Simulation summary

formula	space group	case	theory	remark	E_f [eV]
hexagonal AsHf4N2Sn	#187	neutral antisite Hf on the Sn sublattice (Hf(Sn)), 32-atom supercell, elemental reference states	GGA-PBEsol	doubtful	0.95
orthorhombic ordered PbSe0.6Te0.4	#71	neutral Pb vacancy (V(Pb)) (site 3 of 3), 30-atom supercell, elemental reference states	r²SCAN	-	2.20
trigonal BeMgTe4Zn2	#156	neutral Zn vacancy (V(Zn)) (site 2 of 2), 32-atom supercell, elemental reference states	r2SCAN+SOC	doubtful: it includes the strain energy of another functional's geometry	2.30
orthorhombic ordered In0.5Al0.5P0.5Sb0.5	#26	neutral antisite Sb on the In sublattice (Sb(In)), 32-atom supercell, elemental reference states	HSE	doubtful: it includes the strain energy of another functional's geometry	1.82
orthorhombic ordered In0.25Al0.75N	#38	neutral N vacancy (V(N)) (next to 3 Al and 1 In), 32-atom supercell, elemental reference states	TM	doubtful: it includes the strain energy of another functional's geometry	3.93
trigonal Sc2Se	#164	neutral Sc vacancy (V(Sc)), Se-rich limit, 27-atom supercell	HSE	doubtful: it includes the strain energy of another functional's geometry	-0.11
hexagonal GeLa2Rh3	#194	neutral Ge vacancy (V(Ge)), 36-atom supercell, elemental reference states	HSE	doubtful: it includes the strain energy of another functional's geometry	2.56
MnF2	Pbcn	neutral Mn vacancy, 24-atom cell, F-rich	r²SCAN	-	-4.69